Computed values

[HSE06 hybrid DFT] m-hafnium oxide, Sc(Hf)-H(i) complex, charge +1, spin 1/2, about C1 symmetry, nucleus: O with 3 Hf at 2.02 to 2.21 Å, 2.74 Å from the atom with the most spin: isotropic ¹⁷O hyperfine coupling a = -9.57 MHz, axial ¹⁷O hyperfine coupling b (A∥ = a + 2b) = -9.55 MHz, quadrupole coupling eQVzz/h of ¹⁷O = -0.98 MHz, field-gradient asymmetry η = 0.15, net spin on the atom (in its Voronoi cell) = 0.054 electrons, net s spin on the atom (in its PAW sphere) = 0.002 electrons
[HSE06 hybrid DFT] theta-Al2O3 [C2/m], Mg on Al's site next to N on O's site, charge +1, spin 1/2, on the O site with 3 Al at a mean 1.83 Å and the Al site with 6 O at a mean 1.93 Å, about C1 symmetry, nucleus: O with 3 Al at 1.73 to 1.87 Å, 2.71 Å from the atom with the most spin: isotropic ¹⁷O hyperfine coupling a = -6.91 MHz, axial ¹⁷O hyperfine coupling b (A∥ = a + 2b) = -4.10 MHz, quadrupole coupling eQVzz/h of ¹⁷O = 3.78 MHz, field-gradient asymmetry η = 0.18, net spin on the atom (in its Voronoi cell) = 0.021 electrons, net s spin on the atom (in its PAW sphere) = 0.001 electrons